When the reaction H(surface) + HI(g) → I(surface) + H2(g) on Si0.5Ge0.5(100)-(2×1), one H per dimer atom, with 0.8 H per nm² then replaced by I (1.23 nm² slab cell) is calculated with r²SCAN+rVV10 (remark: this method missed its lab check on metals; one random arrangement of the alloy), the ΔEr averaged over coverage from 0 to this value is -1.01 eV.
We ran CCSD(T)//ωB97X-D3(BJ) on the gas-phase dissociative ionization e⁻ + 1,4-C6H4F2 → C6H3F2⁺ (SMILES Fc1[c]cc(F)cc1) + H + 2 e⁻ (parent molecule: 1,4-difluorobenzene) and found that its 0 K thermochemical threshold energy is 14.20 eV.